DFT results

r2SCAN on HSE06 geometries run on monoclinic ZrO2, O_i-Ti_Zr associate, charge -1, spin 1/2, about C1 symmetry, nucleus: Zr with 8 O at 2.07 to 2.36 Å, 2.2 Å from the atom with the most spin (remark: this charge is never the stable one; the isotropic part is numerically unsure by about 3 MHz; the isotropic part lacks core polarization; in a test radical the isotropic part was over 25% off the all-electron value) finished: isotropic ⁹¹Zr hyperfine coupling a = 10.6 MHz